DFT results

monoclinic HfO2, Hf-site Rh, M_tot = 3 μ_B at q = +2, M_tot = 2 μ_B at q = +1 by r²SCAN (remark: the same atoms are lower as another defect; the spin is unsure; one charge would lose its carrier to a band; the host also self-traps holes; such energies were too low in their lab check) => vertical photoionization energy (hole release from charge +2) 0.42 eV